Computed values

Formula, Symmetry, Method, Energy of mixing from Rb2YScSe4 and Rb2YScS4 in the P2/m structure [meV/atom]
Rb2SScSe3Y, Pm, LDA, 1.146